Simulation summary

PBEsol ΔSCF on r2SCAN geometries predicts that the Nb(Zr)–Si(Zr) center in monoclinic ZrO2 (charge +1, atom: Nb with 7 O at 1.93 to 2.26 Å, part of the defect) (remark: such values missed their lab check, which had only other elements) has a Nb 3d XPS chemical shift vs. Nb on the Zr site (q = +1) of -0.32 eV.
PBEsol ΔSCF on r2SCAN geometries gives the Nb(Hf)–N(i) center in monoclinic HfO2 (space group P2_1/c, no. 14) (charge 0, on the O site with 3 Hf at 2.04 to 2.14 Å, atom: Nb with 7 O at 1.98 to 2.31 Å and 1 N at 2.02 Å, part of the defect) (remark: such values missed their lab check, which had only other elements) a Nb 3d XPS chemical shift vs. Nb on the Hf site (q = +1) of -0.80 eV.